compound; system; theory; remark; energy gained by binding H, relative to interstitial H 4.3 Å into a-Si₄O₅N₂, for E_F at the Si valence-band edge [eV]; E_b (>0 bound) vs. interstitial H at 4.3 Å in a-Si₄O₅N₂, E_F at Si mid-gap [eV]; H binding energy, E_F at the bottom of the Si conduction band, reference interstitial H 4.3 Å into amorphous Si₄O₅N₂, positive when bound [eV]
V_O–H complex near the Si(001)/Si₄O₅N₂ interface; 0.6 Å into the a-Si₄O₅N₂ from interface 1; DFT-HSE06; "one site in one model; not checked against measurements"; 1.77; 1.97; 2.13